Computed values

Q: What does SCAN give for Fe2PtCo (Pmmm)?
A: The mean density of states in a window of roughly ±0.2 eV centred on E_F is 0.669 states/eV per atom, the Fermi velocity averaged over the Fermi surface is 4.213 10⁵ m/s, the near-E_F spin polarization is -57.65 % and the largest atomic spin magnetic moment is 3.015 μB.